formula	symmetry	case	method	(1+/0) donor level above the valence band [eV]	(1+/0) donor level below the conduction band [eV]	(0/1−) acceptor level above the valence band [eV]	(0/1−) acceptor level below the conduction band [eV]
CaY2ZrO6	R3	Li on Ca's site	DD-RSH-CAM	1.90	5.68	1.96	5.62